Computed values

SbAs [R3m] was studied in r2SCAN+D4, where its mass per unit volume equals 6.30 g/cc, its energy above the lowest-energy combination of other phases equals -8 meV/atom and its DOS at E$_{F}$ equals 0.09 per eV per atom. Experiment gives SbAs (allemontite, R-3m) a density of 6 g/cm³. Hf$_{6}$Rh$_{7}$Ga$_{16}$ [Fm-3m] was studied in r2SCAN, where its mass per unit volume equals 10.51 g/cc, its energy above the lowest-energy combination of other phases equals 46 meV/atom, its cohesion energy equals 4.85 eV atom⁻¹ and its DOS at E$_{F}$ equals 0.47 per eV per atom. Sc$_{3}$GaO$_{6}$ [R-3] was studied in r2SCAN, where its mass per unit volume equals 4.39 g/cc, its energy above the lowest-energy combination of other phases equals 11 meV/atom and its cohesion energy equals 6.58 eV atom⁻¹. Within r2SCAN, HfZr$_{5}$C$_{2}$N$_{4}$ [C2/m] (nonmagnetic calculation) is found to have a mass per unit volume of 8.02 g/cc, a cohesion energy of 7.44 eV atom⁻¹ and a DOS at E$_{F}$ of 0.242 per eV per atom. Ag$_{8}$Hg$_{16}$AuIn$_{7}$Se$_{32}$ [P1] was studied in r2SCAN+rVV10, where its mass per unit volume equals 7.07 g/cc, its energy above the lowest-energy combination of other phases equals 46 meV/atom, its cohesion energy equals 2.59 eV atom⁻¹ and its DOS at E$_{F}$ equals 0.12 per eV per atom. Within r2SCAN, Th$_{2}$S$_{3}$ [Pnma] is found to have a mass per unit volume of 7.92 g/cc, an energy above the lowest-energy combination of other phases of 0 meV/atom, a cohesion energy of 6.38 eV atom⁻¹ and a DOS at E$_{F}$ of 0.43 per eV per atom. In the lab, it shows a density of 7.87 g/cm³ (given as specific gravity). Cs$_{4}$BaCl$_{6}$ [R-3c] was studied in r2SCAN+rVV10, where its mass per unit volume equals 3.45 g/cc, its energy above the lowest-energy combination of other phases equals 48 meV/atom and its cohesion energy equals 3.68 eV atom⁻¹. Within r2SCAN+rVV10, cubic Na$_{3}$PS$_{4}$ (nonmagnetic calculation) is found to have a mass per unit volume of 2.29 g/cc and a cohesion energy of 3.46 eV atom⁻¹. Experimentally, Na3PS4 (cubic, I-43m) has a density of 2.2 g/cm³ (approximate value).